Ca$_{5}$Sn$_{2}$As$_{6}$ [Pbam], carbon on the arsenic site (C$_{As}$) by derived from HSE06, and from a hydrogen-like model (on r2SCAN+rVV10's band mass), and from the study of a defect (r2SCAN+rVV10, against HSE06's band edges) -> defect formation energy of ionised carbon at the valence band edge 3.08 eV